First-principles data

Al₆P₂AsSb₃ (P3m1, trigonal), Sn atom occupying a Sb lattice site (site 1 of 3), on 1 of 12 sublattice sites by AM05 (remark: doubtful: it includes the strain energy of another functional's geometry) => substitution energy 0.9 eV
Bi₂AuMg₆(101̄0) slab (P6̄2m, hexagonal), 13.2-Å-thick slab by PBEsol => work function 3.6 eV
ZnS (zinc(II) sulfide) (P3m1, trigonal), Ir atom occupying a Zn lattice site (site 5 of 8), on 1 of 24 sublattice sites by r2SCAN (remark: doubtful: two programs disagree under PBEsol) => largest spin moment on one atom 1.558 μB
ZnLi₃Ir₂Mg₂ (C222, orthorhombic) by r2SCAN (remark: doubtful: the cell and its end members may not have kept one structure) => energy of mixing from MgIrZn2 and MgIrLi2 in the I4/mmm structure -30.82 meV/atom
Ga₃In₅Te₄Se₄ (Cm, monoclinic) by HSE06+D3(BJ) => calculated widest gap near the Fermi level 0.921 eV, calculated gap between filled and empty levels 0.921 eV
Au₂Ag₄Pd₃Mn₂ (C2/m, monoclinic) by r2SCAN => net moment 0.8 μB per atom
IrN₂ (iridium dinitride) (P2₁/c, monoclinic), (001) surface plane, 6.9-Å-thick slab by LDA (remark: doubtful) => work function 4.7 eV
YAl (Pm-3m), (110) surface, 10.1 Å film by vdW-DF3-opt1 (remark: doubtful: it includes the strain energy of another functional's geometry) => surface energy 1.3 J/m²